At the GGA-PBEsol level, Ge4 Pb1 Se3 Te2 (R3m, No. 160) ((0001)-plane biaxial strain: +2.4%, cell clamped out of plane) shows a computed band gap of 0.46 eV.